zinc gallium selenide (ZnGa₂Se₄) (Aem2) by PBE+D3(BJ) → formation energy -0.6 eV per atom
rock-salt tin carbide by LDA → density of states within about 0.2 eV of the Fermi level 0.442 states/eV per atom, mean Fermi velocity 6.972 10⁵ m/s